PBEsol gives HfZr4 in Immm a theoretical Eg of 0.00 eV.